DFT results

Compound; Space group; Case; Functional; Result
Y₃RhAgPdGa₃; No. 174; uniaxially strained by +1.5% along [11-20], zero transverse strain; WC; DOS near E_F (about ±0.2 eV) 0.807 states/eV per atom
Hf₆VSb₂; No. 189; +3.6% shear deformation between [1-100] and [0001]; DFT (r2SCAN); "DOS near E_F (about ±0.2 eV) 0.742 states/eV per atom; energy difference ΔE with respect to the unstrained lattice 7.156 meV per atom; shearing stress (τ) 3.017 GPa"
BaSrRhSi; No. 160; -; r2SCAN-L; DOS near E_F (about ±0.2 eV) 0.974 states/eV per atom
YTi2S4I; P4/mmm; -; LAK; DOS near E_F (about ±0.2 eV) 0.546 states/eV per atom
Sc₄PtNi₂Ga; No. 166; -; HSEsol; "DOS near E_F (about ±0.2 eV) 0.488 states/eV per atom; G_VRH 48.84 GPa; modulus of elasticity (Hill average) 129.1 GPa; second-order elastic constant C11 191.3 GPa; second-order elastic constant C12 91.75 GPa; second-order elastic constant C13 82.08 GPa"
MnFePtNi₅; No. 38; -; hybrid DFT (HSE06); "DOS near E_F (about ±0.2 eV) 0.157 states/eV per atom; spin polarization near E_F 29.57 %; max. atomic spin moment m_s 3.928 μB"
VCo₄Si₅; No. 156; -; HSE12s+SOC; DOS near E_F (about ±0.2 eV) 0.337 states/eV per atom
ε-Au₃In; -; -; DFT (LDA); DOS near E_F (about ±0.2 eV) 0.306 states/eV per atom
Ti₅Ru₃; No. 123; -; hybrid DFT (HSE06); DOS near E_F (about ±0.2 eV) 0.512 states/eV per atom
ScCr₅; No. 12; -; DFT (PBEsol); "DOS near E_F (about ±0.2 eV) 0.862 states/eV per atom; G_VRH 75.27 GPa; modulus of elasticity (Hill average) 200.6 GPa; polycrystalline Poisson's ratio ν (Hill average) 0.332; polycrystalline longitudinal sound velocity 6.636 km/s; v_t (polycrystal) 3.326 km/s"
Ge₆SiC; No. 156; biaxially strained by -1.2% in the (0001) plane; DFT (PBEsol); "DOS near E_F (about ±0.2 eV) 0.093 states/eV per atom; energy difference ΔE with respect to the unstrained lattice 3.475 meV per atom; mean in-plane stress (negative in compression) -2.340 GPa"
Ti₃Ga; No. 139; -; r2SCAN-L; "DOS near E_F (about ±0.2 eV) 0.914 states/eV per atom; average Fermi velocity 2.566 10⁵ m/s"